Simulation summary

* orthorhombic CO₂ [Pnma, #62]: HSE06+D3 electron effective mass 0.73 electron masses
* Ni5LiP [P4/mmm], +4.5% uniaxial strain along [110]: DFT-r2SCAN volume 11.2 Å³ per atom
* rhombohedral Lu₂GeSe [R3̄m, #166]: DFT-PBEsol formation energy -1.31 eV per atom
* monoclinic BaAuAg [C2/m, #12], [100] axis strained uniaxially by -2.25%: MACE-MPA-0 (machine-learned potential) volume 29.7 Å³ per atom
* trigonal MgHg₂Te₃ [P3̄m1, #164]: r²SCAN+rVV10 formation energy -0.32 eV per atom
* CsZnInCl6 [P312]: DFT-PBEsol bulk modulus 19 GPa
* trigonal ScSiS₃ [P3̄1m, #162]: HSE06+D3 computed smallest direct gap 1.992 eV, shear modulus (Hill average) 15.99 GPa, Young's modulus (Hill average) 40.18 GPa, elastic constant C11 119.7 GPa, elastic constant C12 27.70 GPa, elastic constant C13 4.47 GPa
* rhombohedral Ta₂Mo₅ [R3̄m, #166]: DFT (LDA) (remark: doubtful: it includes the strain energy of another functional's geometry) formation energy -0.13 eV per atom
* LaCe2Sn3Bi6 [C2/m], +1% uniaxial strain along [010]: HISS computed band gap 0.00 eV
* trigonal Mo₃S₄Te₂ [P3m1, #156], -1% (0001) biaxial strain: rev-vdW-DF2 energy relative to the unstrained cell 3.184 meV/atom, mean in-plane stress, positive in tension -2.342 GPa
* trigonal W₂SSeTe₂ [P3m1, #156]: r²SCAN+D3(BJ) lattice constant a 3.379 Å, lattice constant c 13.46 Å, density 9.157 g/cm³, mean distance to the nearest neighbour 2.561 Å
* hexagonal VGe₂ [P6₂22, #180], +2% (0001) biaxial strain: DFT-r2SCAN (remark: doubtful: the average over energy may be far from the value at the Fermi level itself, and can even change the other way) density of states within about 0.2 eV of the Fermi level 0.562 states/eV per atom